Computed values

crystal	symmetry	system	functional	remark	result
α-cristobalite SiO2(101) with 4.9 single silanols per nm²	-	band of the umbrella of CH3 bonded to Ga (2 modes per cell) at the reacting site after the step O-SiMe3* + GaMe3 → O-GaMe2* + SiMe4 (earlier: SiMe3(NMe2) binds at O-H and loses NMe2 as HNMe2), 1.6 nm² cell	rev-vdW-DF2	not checked against measurements; the product may have lower forms	IR intensity per cell with the field normal to the surface 3.5 km/mol
Al(C₂H₅)₃(a) → Al(C₂H₅)₂(a) + C₂H₅(a) on Al-terminated Al₃Ti(110) with 5.0 adsorbed C₂H₅ per nm²	-	supercell area of 1.4 nm²	rev-vdW-DF2	the layer rearranges into a higher form than its reference, and a lower one may exist; further bonds break past the saddle	r(Al···C) of the scissile bond in the transition structure 2.64 angstrom; rigid-slab imaginary frequency at the first-order saddle point, given as a positive number 106 cm^-1; zero-point energy correction to the forward activation energy 0.08 eV
bare Ta(110) surface	-	surface Ta atom (bonded to 10 Ta, and to O of the adsorbate; 0.1 Å above the adsorbate-free surface's top heavy atom; one of 7 alike) beside reacted RuO4 (split into ORu (on Ta) and 3 × O (on Ta)), adsorbate coverage of 0.81 per nm²	RPBE ΔSCF on r²SCAN+rVV10 geometries	its lab check passed, but had no case like this; other products may be lower	EB(Ta 4f7/2) (EF = 0, calibrated to one experimental line) 22.25 eV; Ta 4f7/2 relative binding energy (substrate line set to zero) 0.68 eV
atomic B on the Mo(111) surface	-	1.9 B atoms/nm², most stable site	rev-vdW-DF2	-	height of B relative to the top atomic plane of the clean surface 0.40 angstrom; shortest B–Mo distance 2.11 angstrom; Bader charge of the boron atom -0.74 e
non-crystalline GeSe₂	-	one CO molecule, at the top of the barrier in one periodic cell's bottleneck, closest contact 3.06 Å between O of the gas and Se of the glass, opening centred 2.36 Å from the nearest atom of the undisturbed structure	r²SCAN+rVV10	a learned potential made the glass; one of the path's saddles is unconfirmed, so the barrier may be too low	highest harmonic frequency from the guest-only partial Hessian 2110 cm^-1; harmonic wavenumber ν̃ of the 2nd highest guest mode in a rigid glass matrix 190 cm^-1; harmonic vibrational frequency of the guest's 3rd highest mode with the glass atoms frozen 160 cm^-1; 4th highest harmonic eigenfrequency of the guest with the glass immobilised 120 cm^-1; 5th highest harmonic eigenfrequency of the guest with the glass immobilised 90 cm^-1
wurtzite AlN	P63mc	Ge on Al's site next to a vacancy of N, charge -3, spin 1/2, about Cs symmetry, nucleus: Al with 4 N at 1.83 to 2.02 Å, 2.77 Å from the atom with the most spin	DD-PBE0 on HSE06 geometries	the isotropic part lacks core polarization	isotropic hyperfine parameter a for ²⁷Al -5.30 MHz; b(²⁷Al) = (A∥ − A_iso)/2 0.13 MHz
m-hafnium oxide	-	Mg-S pair (Mg_{Hf}–S_{O}), charge +2, at a 3-fold site of O, C1 symmetry, local vibrational mode: the 2nd highest of 2, mainly a stretch of O-S	r²SCAN	may lie within the host's longitudinal optical band	fraction of the mode's kinetic energy on one O atom 1.62 Å from the defect S atom 0.61; kinetic energy distribution (KED) fraction for the S atom in the defect 0.24
quartz-type germanium dioxide	-	Pd interstitial	r²SCAN	the spin is unsure; a lower state may be missing	local magnetic moment on the Pd atom in charge state +1, within its PAW sphere 0.82 μ_B; local magnetic moment on the Pd atom in charge state -1, within its PAW sphere 0.59 μ_B
clean (-111) surface of monoclinic ZrO₂	-	ordered monolayer of the carboxylic acid C8H8O2 (R-COOH → RCOO* + H*, R = benzyl, H* on a surface anion), 2.25 molecules/nm², 1 per cell	r²SCAN+rVV10 on rev-vdW-DF2 geometries	this kind of calculation missed its lab check; such changes were mostly too negative	surface-dipole contribution to the work function change on coating (vacuum-level step, no band bending) -1.11 eV
Si₀.₅Ge₀.₅(100) with Si–OH and Ge–H on every dimer, alternating sides along the dimer row	-	Ti atom (in C6H18N3Ti; bonded to 3 N, and to O of the surface) of the adsorbed product of the step O-H* + Ti(NMe2)4 → O-Ti(NMe2)3* + HNMe2, adsorbate coverage of 0.82 per nm²	r²SCAN ΔSCF on r²SCAN+rVV10 geometries	its lab check passed, but had no case like this; one random arrangement of the alloy; its calibration, in a metal, may not carry over; the product may have lower forms; less sure, as electrons probably drifted into a level that the hole pulls down; less sure for a transition metal in a compound	binding energy Eb of the titanium 2p3/2 level with respect to the vacuum level of the surface without adsorbates (calibrated to one measured line) 460.12 eV
missing As atom near the interface of Al₂O₃ on In₀.₅Ga₀.₅As(001) terminated by cations	-	interface 1 (Al₂O₃ on the upper cation-terminated (001) face of In₀.₅Ga₀.₅As), 2.0 Å into In₀.₅Ga₀.₅As, bonded to 2 Ga + 2 In	HSE06	one site in one model; a metastable level; this method missed its lab check	ε_vert(+3→+2) − E_VBM(In₀.₅Ga₀.₅As) 0.82 eV; reorganization energy in the final charge state, q = +3 → +2 0.61 eV; ε_vert(+2→+3) − E_VBM(In₀.₅Ga₀.₅As) -0.31 eV; reorganization energy in the final charge state, q = +2 → +3 0.52 eV; ΔQ between the relaxed geometries of charge states +3 and +2 8.8 amu^½ Å
platinum dialuminide (PtAl₂)	No. 225	Na atom occupying a Pt lattice site	optB86b-vdW on r²SCAN geometries	not checked against measurements	solution energy of Na relative to bulk Na and bulk Pt 4.52 eV
reactant complex of the gas-phase protolysis TaHCp2(OH)2 + H2O → TaCp2(OH)3 + H2	-	S = 0	ωB97M-V//ωB97X-D3(BJ)	not checked against measurements	enthalpy change from the free reactants at 298 K -33.5 kJ mol⁻¹
amorphous HfAl2O5	-	one triplet O2 molecule, at one cell's bottleneck, centred 1.74 Å from the nearest atom of the undisturbed glass, closest contact O to Al 1.92 Å, at the transition state	r²SCAN+rVV10	a learned potential made the glass; bonds of the glass change; the search can miss sites where the gas takes an electron or reacts; for the intact gas, which may also react with the glass; what the saddle joins is unconfirmed; the gas is partly an ion, which semilocal DFT favours; some of the gas's spin passes to the glass; one of the path's saddles is unconfirmed, so the barrier may be too low; a lower path may be missing; the top is approximate, as no saddle converged	highest harmonic frequency from the guest-only partial Hessian 1180 cm^-1; harmonic wavenumber ν̃ of the 2nd highest guest mode in a rigid glass matrix 610 cm^-1; harmonic vibrational frequency of the guest's 3rd highest mode with the glass atoms frozen 540 cm^-1; 4th highest harmonic eigenfrequency of the guest with the glass immobilised 370 cm^-1; 5th highest harmonic eigenfrequency of the guest with the glass immobilised 260 cm^-1
bare Cu₂O(111) surface	-	C atom (bonded to 3 H and C; one of 2 alike) of intact adsorbed acetylacetone (enol), adsorbate coverage of 0.81 per nm²	r²SCAN ΔSCF on r²SCAN+rVV10 geometries	not checked against measurements; another termination may be more stable; the surface is metastable, as it has a lower form; includes a rearrangement of the slab	core-level C 1s binding-energy shift relative to C bonded to 3 H and C in gaseous Hacac, a mean over 2 such atoms -0.53 eV; initial-state part of the C 1s shift (relative to C bonded to 3 H and C in gaseous Hacac, a mean over 2 such atoms) 1.09 eV; final-state (screening) part of the C 1s shift (relative to C bonded to 3 H and C in gaseous Hacac, a mean over 2 such atoms) -1.62 eV
pristine β-Si₃N₄(0001)	-	Al atom (bonded to 3 N of the surface) of reacted AlEt3 (split into Al (on N) and 3 × C2H5 (on Si)), adsorbate coverage of 0.67 per nm²	HSE06 ΔSCF on r²SCAN+rVV10 geometries	not checked against measurements; the surface is metastable, as it has a lower form; other products may be lower	Al 2p3/2 binding energy shift with respect to Al bound to 3 C in gas-phase triethylaluminum 1.38 eV
reaction Ru(dmpd)2(g) + 7/3 H2O(g) → Ru(s) + 11/6 Hdmpd(g) + 7/6 CO2(g) + 7/3 H2(g)	-	Hdmpd: 2,4-dimethyl-1,3-pentadiene, dmpd: 2,4-dimethylpentadienyl	CCSD(T) with measured sublimation enthalpies	-	ΔrH(298 K) 0.18 eV
CHC* dissociation into CH* and C* on the Si/Ti-terminated Ti₅Si₃(0001) surface	-	-	rev-vdW-DF2	the program warned about an electronic state	C···C distance in the TS, breaking bond 2.20 angstrom; rigid-slab imaginary frequency at the first-order saddle point, given as a positive number 209 cm^-1; net charge on the adsorbate at the saddle point (Bader partitioning) -2.90 e; zero-point energy correction to the forward activation energy -0.10 eV
zinc-blende gallium arsenide	-	B-O pair (B_{Ga}–O_{As}), charge 0, spin 1/2, about C3v symmetry, nucleus: B with 3 As at 2.06 Å, part of the defect and with the most spin	PBEsol on HSE06 geometries	this charge is never the stable one	isotropic component of the boron-11 hyperfine interaction 74.5 MHz; b(¹¹B) (A∥ = a + 2b) 22.9 MHz; CQ(¹¹B) 0.70 MHz; Voronoi spin population of the atom 0.438 electrons
zinc-blende ZnSe	No. 216	Cl-vacancy pair (Cl_{Se}–V_{Zn}), charge -1, atom: Zn with 3 Se at 2.43 to 2.44 Å and 1 Cl at 2.48 Å, 2.5 Å from the defect	r²SCAN	-	QTAIM atomic charge of Zn in the ground state 0.86 e; Zn Bader charge variation ΔQ with respect to the perfect lattice 0.06 e
the gas-phase ligand exchange SiCl3CH2CH3 + Zn(C2H5)2 → SiCl2(CH2CH3)2 + Zn(C2H5)Cl	-	-	transition-state theory with Eckart tunneling on ωB97M-V//ωB97X-D3(BJ)	not checked against measurements	log10 k at 100 °C (high-pressure limit, k in cm³ molecule⁻¹ s⁻¹) -29.8; log10 k at 200 °C (high-pressure limit, k in cm³ molecule⁻¹ s⁻¹) -27.0; log10 k at 300 °C (high-pressure limit, k in cm³ molecule⁻¹ s⁻¹) -25.1; log10 k at 400 °C (high-pressure limit, k in cm³ molecule⁻¹ s⁻¹) -23.8
rhodium incorporated at one Si lattice site 0.4 Å beneath the TaSi₂(10-12) surface (Si-terminated)	-	-	rev-vdW-DF2	-	height of Rh relative to the top atomic plane of the clean surface -0.25 angstrom; Δr(Rh) relative to the lattice site 0.27 angstrom; shortest Rh–Si distance 2.45 angstrom; shortest Rh–Ta distance 2.66 angstrom; Bader charge of the rhodium atom -0.78 e; maximum host-atom displacement 0.45 angstrom
S-doped 4H-SiC (P6₃mc, 1.3×10²¹ cm⁻³, 2.78% of Si sites substituted)	-	neutral dopants in a periodic supercell, hexagonal site with 4 C neighbours, lattice fixed at the undoped host's r2SCAN values, site symmetry m, without spin-orbit coupling	LAK on r²SCAN geometries	not checked against measurements; another form is close in energy, and other methods may prefer it; one dopant per cell can't show mixed charge states	number of free charge carriers in the host bands per impurity atom 0.00
ceria (CeO2)	Fm-3m	Ag on Ce's site	HSE06	this charge state isn't settled	Ag–O nearest-neighbour bond length for charge +5 1.91 angstrom; Ag displacement from the ideal lattice site, charge state +5 0.97 angstrom
amorphous Ga-Zn oxide (Ga:Zn = 1:2)	-	O atom (bonded to 1 Ga and 2 Zn; 3.33 Å from the defect) at an O vacancy with one H 2.4 Å away (charge -1; as H on metal; the missing O was bonded to 1 Ga and 3 Zn; the metals nearest to the vacant site are Zn at 1.6 Å, Ga at 1.8 Å, Zn at 2.0 Å, Zn at 2.5 Å and Zn at 3.5 Å)	HSE06 on r²SCAN geometries	such values missed their lab check; a learned potential made the glass; metals trap two of the electrons, and in HSE06 such forms are almost never as stable as charge +1	¹⁷O C_Q 4.25 MHz
H₂O* + O* → 2 OH* step on the (111) surface of Ir, precovered with 9.7 O per nm²	-	supercell area of 1.03 nm²	harmonic transition-state theory on RPBE//rev-vdW-DF2	the layer rearranges into a higher form than its reference, and a lower one may exist; the search may have missed a lower arrangement of the layer	log10 of the site-normalized forward rate constant in s⁻¹ at unit coverages, 200 °C 11.3; log10 of the site-normalized forward rate constant in s⁻¹ at unit coverages, 300 °C 11.5; log10 of the site-normalized forward rate constant in s⁻¹ at unit coverages, 400 °C 11.6; log10 of the site-normalized backward rate constant in s⁻¹ at unit coverages, 300 °C 9.8
otherwise Cl-covered Si(001)-2×1	-	band of the bend of SiH bonded to two Cl and Si (the higher in wavenumber of 2 such; one mode per cell) at the reacting site after the step SiHCl3(g) → SiHCl2* + Cl* (at the two atoms of one dimer (bare Si and bare Si)), 2.4 nm² cell	PBEsol	not checked against measurements; the product may have lower forms	IR intensity per cell with the field normal to the surface 2.5 km/mol
the reaction cyclo[C(CH3)(NCH3)N(CH3)SiH]* → SiHC(CH3)(NCH3)2* on Ni/Si-terminated NiSi(010) (axes b < a < c)	-	-	harmonic transition-state theory on rev-vdW-DF2	this method missed its lab check on barriers	decadic logarithm of the forward rate coefficient in s⁻¹ at 200 °C 10.6; decadic logarithm of the forward rate coefficient in s⁻¹ at 300 °C 11.1; decadic logarithm of the forward rate coefficient in s⁻¹ at 400 °C 11.4; log10(k_−1/s⁻¹), reverse step, T = 300 °C 9.5
a-InGaO (In:Ga = 1:2)	-	Ga atom (bonded to 5 O; 3.76 Å from the defect) at an O vacancy holding one H (charge +1; as H on metal; the missing O was bonded to 3 In and 1 Ga; nearest metals Ga at 1.9 Å, In at 2.1 Å, In at 2.3 Å, In at 2.7 Å and In at 3.6 Å)	r²SCAN	such values missed their lab check; a learned potential made the glass	C_Q(⁷¹Ga) 19.0 MHz; quadrupole asymmetry parameter η 0.66
niobium disilicide (NbSi₂)	No. 180	Ge atom occupying a Nb lattice site, chemical potentials bounded by the elemental phases or spontaneous vacancy formation, competing compounds not considered	r²SCAN	not checked against measurements	defect formation energy of dissolved Ge, Nb-rich chemical potentials, bulk Ge reference 5.32 eV; defect formation energy of dissolved Ge, Si-rich chemical potentials, bulk Ge reference 3.71 eV
bare RuAl(110) surface	-	ordered monolayer of the thiol C6HF5S (R-SH → RS* + ½ H2, R = pentafluorophenyl), 3.99 molecules/nm², 2 per cell	r²SCAN+rVV10 on rev-vdW-DF2 geometries	not checked against measurements; r2SCAN+rVV10's magnetism here may be an artefact; a packing with broken molecules is lower, so the layer may not last	ΔE_rxn per molecule (vs uncoated surface + gas, negative if favourable) -2.44 eV
the aqueous oxidation of the Si-Si bond of SiF3-SiH2PH2 (a cluster model of phosphorus-doped silicon) by HO2⁻	-	3 further explicit waters, etchant at 1 mol/L, multistep oxidation	PBE0-D3(BJ)/SMD//B3LYP-D4	this method missed its lab check; the change with temperature is unreliable	log10 of the pseudo-first-order Eyring rate constant per bond in s⁻¹ at 80 °C and 1 mol/L etchant 8.3